First-principles data

- fluorinated (-111)-oriented slab of monoclinic HfO2 with 18.3 × 10¹⁴ fluorine atoms per cm², ligand transfer F* + GeCl4 → Cl* + GeFCl3, which hands Cl to a top Hf atom (originally bonded to 5 F and 3 O), 1.31 nm² cell: RPBE//r2SCAN+rVV10 (remark: r2SCAN+rVV10 missed its lab check on barriers; other bonds change too; the product has a lower form; the starting site has a lower form; the surface is metastable, as it has a lower form) overall barrier (largest rise from any state to a later one, desorption included) 1.94 eV
- single Mo atom adsorbed on a pseudomorphic Rh bilayer on Ir(111): RPBE (remark: the same calculation in r2SCAN+rVV10 missed its lab check on metal adatoms; the added element's arrangement is assumed) adsorption energy from the free atom (negative if bound) -4.712 eV